Calculated properties

We ran ωB97M-V/SMD//B3LYP-D4 on the second intermediate in the aqueous cleavage of the Si-P bond of Si(OH)3-PH2 (a cluster model of phosphorus-doped silicon) by water (3 further explicit waters, in pure water, associative path; at this point: with the bond broken and a new group on the center) and found that its intrinsic atomic orbital partial charge on the central silicon atom is 1.95 e and its IAO charge on the leaving P is -0.64 e.

We ran ωB97M-V/SMD//B3LYP-D4 on Si(OH)₃-GeH₃ + HF₂⁻ + NH₄⁺ (aq), TS3 of Si-Ge cleavage, SiGe cluster model (3 further explicit waters, etchant at 1 mol/L, its parts already together, associative path; at this point: 2 H transfers) and found that its intrinsic atomic orbital partial charge on the central silicon atom is 1.96 e and its IAO charge on the leaving Ge is -0.12 e.